Formula; Space group; Method; Remark; ΔHf [eV per atom]
TaNbTiVSe8; P-1; DFT (r2SCAN); doubtful: it includes the strain energy of another functional's geometry; -0.86